DFT results

Q: What does HSE06 give for interstitial N near the interface of HfO2/SiO2 on Si(001) (model 2) (0.3 Å into the amorphous SiO2 from interface 3, the second interface of SiO2 with HfO2, bonded to 1 Hf + 1 O + 1 Si at charge 0, bonded to 1 O + 2 Si at charge -1) (remark: one site in one model; shallow levels aren't counted; its depth differs with its charge)?
A: The q for all E_F within the Si band gap is -1 e.

Task: estimate the HSE06 result for a Si dangling bond (backed by three Si, a centre of the Pb family) with Sb in place of the Si near the interface of SiO2 on (001) silicon (model 3) (0.9 Å into the Si from interface 1) (remark: one site in one model; shallow levels aren't counted).
Answer: q for all E_F within the Si band gap 0.00 e